Calculated properties

Q: What does r2SCAN give for Ni2Zn (C2/m, #12)?
A: The 46 component of the elastic stiffness tensor in Voigt notation is -11.8 GPa.

Task: estimate the r2SCAN result for Sc6MoSb2 (P-62m).
Answer: N(E_F) including spin-orbit coupling 0.40 per eV per atom

Q: What does r2SCAN+rVV10 give for Sn6As2Se3S (C2/m)?
A: The N(E_F) including spin-orbit coupling is 0.39 per eV per atom.

Task: estimate the r2SCAN+rVV10 result for Sr3PbS4 (Pmmm).
Answer: m_h* (∥ b) 0.22 m_0, m_h* (∥ c) 0.91 m_0 and hole effective mass along a 1.3 m_0